Calculated properties

* Ag2In2GeS6 (Cc, No. 9), at 300 K: DFT (r2SCAN) third- to second-order force ratio F3/F2 in percent at classical thermal displacements 20, 100 × τ_4ph⁻¹/τ_total⁻¹ for heat-carrying modes 18, percentage contribution of tunneling to thermal conductivity 23
* BiPt3O8 (P6_3mc, No. 186), at 600 K: DFT (r2SCAN) third- to second-order force ratio F3/F2 in percent at classical thermal displacements 17, 100 × τ_4ph⁻¹/τ_total⁻¹ for heat-carrying modes 6, percentage contribution of tunneling to thermal conductivity 7